Calculated properties

formula	case	theory	remark	energy of the crystal that it was cut from relative to the bulk monoclinic (P21/c) phase [meV per cation]
free-standing ZrO$_{2}$ slab (parent phase: polar orthorhombic Pca21, orientation: (101), cation layers: 8)	polar axis c, with 1 × (3 O replaced by 2 N) on each face per 37 Å² cell, faces named by its polarization as cut	one-shot HSE06 on r2SCAN+rVV10 orbitals and geometries	not checked against measurements	62.4
c-HfO$_{2}$ (111) slab in vacuum (Fm-3m, 5 cation layers)	with 2 H2O taken up on each face per 44 Å² cell	r2SCAN+rVV10	not checked against measurements	203.1
a free-standing (111) film of 5 cation layers cut from polar orthorhombic (Pca21) Hf0.5Zr0.5O2	polar axis c, Hf and Zr in alternate planes, 1×2 cell, with 1 × (OH⁻ added on the positive face and H⁺ added on the negative face) per 91 Å² cell	one-shot HSE06 on r2SCAN+rVV10 orbitals and geometries	not checked against measurements	66.1